Computed values

formula  symmetry  system  functional  remark  half-trace of the in-plane stress tensor (compression negative) [GPa]
ordered Si<sub>1.5</sub>Ge<sub>1.5</sub>N<sub>4</sub>  Pm  -2.4% biaxial strain in the (001) plane  GGA-PBE  -  -10.06
In3GaO6  R3  +3% biaxial strain in the (0001) plane, other dimensions held  GGA-PBE  -  10.71
cubic CsSnI3  Pm-3m  -2.4% biaxial strain in the (111) plane  GGA-PBE  -  -0.466
intermetallic LiPt<sub>2</sub>Sn  P6<sub>3</sub>/mmc  +1.5% biaxial strain in the (0001) plane  r²SCAN  -  3.291
manganese cobalt oxide Mn<sub>3</sub>Co<sub>2</sub>O<sub>5</sub>  R-3m  -2.25% biaxial strain in the (11-20) plane  GGA-PBE  doubtful  -2.095
copper niobium oxide CuNbO<sub>3</sub>  R-3c  +2% biaxial strain in the (0001) plane  GGA-PBE  doubtful  5.737
mercury zinc tin oxide HgZnSn<sub>2</sub>O<sub>6</sub>  R3  +2.4% biaxial strain in the (0001) plane, other dimensions held  GGA-PBE  -  7.455
SnSi<sub>2</sub>CGe<sub>2</sub>  Imm2  +2% biaxial strain in the (001) plane, other dimensions held  GGA-PBEsol  -  3.586
epsilon-SnAg<sub>3</sub>  -  +1.2% biaxial strain in the (001) plane  GGA-PBEsol  -  1.419
stannite CdCu<sub>2</sub>GeSe<sub>4</sub>  -  -3.6% biaxial strain in the (001) plane, other dimensions held  GGA-PBEsol  doubtful  -6.194
Sn<sub>2</sub>GeTe<sub>3</sub>  P-3m1  +2% biaxial strain in the (11-20) plane, other dimensions held  r²SCAN  -  2.110
intermetallic TaW<sub>6</sub>  C2/m  -3.6% biaxial strain in the (001) plane, other dimensions held  r²SCAN  -  -30.42
potassium mercury oxide K<sub>2</sub>HgO<sub>2</sub>  I4/mmm  -2% biaxial strain in the (110) plane  GGA-PBEsol  -  -2.081
barium zirconium tin oxide Ba<sub>2</sub>ZrSnO<sub>6</sub>  Fm-3m  +2% biaxial strain in the (001) plane, other dimensions held  GGA-PBE  -  6.126
KCuTiN2  P-4m2, tetragonal  +1% equibiaxial strain in (001), other strain components zero  DFT-LDA  doubtful  2.920
CaNaAsO<sub>4</sub>  Pnma  +3% biaxial strain in the (001) plane  GGA-PBE  -  3.151
intermetallic NiAg<sub>2</sub>Cu<sub>4</sub>  I4mm  -3% biaxial strain in the (001) plane  GGA-PBEsol  doubtful  -1.726
gold cobalt arsenide AuCoAs<sub>2</sub>  P-3m1  +3% biaxial strain in the (10-10) plane  PET-MAD-S 1.6 (machine-learned potential)  -  3.922
ordered AlSb<sub>0.75</sub>P<sub>0.25</sub>  P-43m  -3% biaxial strain in the (001) plane, other dimensions held  GGA-PBEsol  -  -4.621
ordered W<sub>0.5</sub>Mo<sub>0.5</sub>O<sub>3</sub>  Pmm2  -4.5% biaxial strain in the (001) plane, other dimensions held  GGA-PBEsol  -  -25.25
tungsten oxide WO<sub>3</sub>  P4/nmm  -3% biaxial strain in the (001) plane, other dimensions held  GGA-PBEsol  -  -17.68
lead hafnium titanium oxide Pb<sub>3</sub>HfTi<sub>2</sub>O<sub>9</sub>  P-3m1  -3% biaxial strain in the (10-10) plane, other dimensions held  GGA-PBE  -  -10.96
Ge2N2O  Cmc21  -3.6% biaxial strain in the (100) plane, other dimensions held  GGA-PBEsol  -  -6.640
intermetallic PdAu<sub>4</sub>  C2/m  +3% biaxial strain in the (010) plane, other dimensions held  GGA-PBEsol  -  9.450
h-BN  P63/mmc  +2% biaxial strain in the (0001) plane, other dimensions held  rev-vdW-DF2  -  19.66
zinc selenide ZnSe  -  -1% biaxial strain in the (111) plane  WC  doubtful  -1.433
Hg6Si2O7  C2/m  -2% biaxial strain in the (010) plane  GGA-PBEsol  -  -3.461
intermetallic CoCuSn<sub>2</sub>  P-3m1  -2.4% biaxial strain in the (11-20) plane, other dimensions held  GGA-PBEsol  doubtful  -7.098
tungsten molybdenum oxide W<sub>2</sub>MoO<sub>9</sub>  Cmmm  +2.4% biaxial strain in the (001) plane  GGA-PBEsol  -  10.06
SiO<sub>2</sub>  C2  +1.5% biaxial strain in the (001) plane, other dimensions held  GGA-PBE  -  2.148
ordered Si<sub>0.5</sub>Ge<sub>2.5</sub>N<sub>4</sub>  Pm  +1.5% biaxial strain in the (010) plane, other dimensions held  r²SCAN  -  7.315
intermetallic AuAgSn<sub>8</sub>  C222  +0.75% biaxial strain in the (001) plane  GGA-PBEsol  -  0.569